DFT results

amorphous SiO2 with 4.1 OH per nm², reaction O-H* + O-Ru(C5H5)* → (O)2Ru* + CpH (later ligand exchange; following O-H* + RuCp2 → O-Ru(C5H5)* + CpH; the grafted Ru is bonded to one O and one OH of the surface), 1.45 nm² cell by r2SCAN+rVV10 (remark: one patch of a glass that a learned potential made) → Bader charge of the reacting O atom at the transition state -1.39 e, Bader charge of the reacting H atom at the transition state 0.22 e, Bader charge of the reacting Ru atom at the transition state 0.96 e